Calculated properties

zinc-blende GaAs, (001) biaxial strain, ε = -2.4% by PBE (remark: doubtful: the gap is so narrow that the bands may be inverted) -> electron effective mass m* 0.02 m_0; vs experiment: unstrained GaAs (zincblende, F-43m): electron mass 0.068 m_e
Cd2Zn6S6TeSe [Pm], +3% biaxial strain in the (100) plane, other dimensions held by PBEsol -> electron effective mass m* 0.11 m_0
orthorhombic CsAuCuBr3 [Ama2] by PBE -> electron effective mass m* 0.68 m_0
CaSc2TiO6 [Imm2] by PBE (remark: doubtful) -> electron effective mass m* 3.79 m_0
orthorhombic NaZnHCl2 [Pmmm], under 20 GPa by PBEsol -> electron effective mass m* 0.68 m_0
Sn2ZnO3 [C2/m] by PBEsol+D3(BJ) (remark: doubtful) -> electron effective mass m* 0.58 m_0
Cu2Sc2S3Se [C2], at 1.5 GPa by GLLB-SC -> electron effective mass m* 0.94 m_0
BaAl2HfO6 [P4/mmm] by r²SCAN -> electron effective mass m* 0.55 m_0
La2Pt2O7 [Fd-3m] by PBEsol -> electron effective mass m* 1.19 m_0
tetragonal HfZrSiGeO8 [I-4m2], +3.6% biaxial (001) strain at constant perpendicular cell length by PBE (remark: doubtful) -> electron effective mass m* 2.29 m_0
LiScF4 [R-3m] by PBEsol (remark: doubtful) -> electron effective mass m* 7.89 m_0
rhombohedral MgCd3S4 [R3m], uniaxial strain ε = +1.6% along [0001] by PBE (remark: doubtful: the differences between the cells may be largely numerical noise or rounding) -> electron effective mass m* 0.17 m_0
rhombohedral Pb2SSe [R3m] by LDA -> electron effective mass m* 0.34 m_0
cubic K2Sn2O3 [I2_13] by PBEsol (remark: doubtful) -> electron effective mass m* 0.69 m_0
rhombohedral Cd2SnSiO6 [R3] by PBEsol -> electron effective mass m* 0.21 m_0
monoclinic La3LuO6 [Pm], under +1.8% shear between [001] and [010] by PBE (remark: doubtful) -> electron effective mass m* 2.62 m_0